DFT results

Task: estimate the HISS result for O vacancy close to the Si(110)/SiO2 interface (layer: amorphous SiO2, distance from interface 2: 0.6 Å, bonded atoms: 2 Si) (remark: one site in one model; shallow levels aren't counted).
Answer: thermodynamically stable charge state across the entire band gap of Si 0.00 e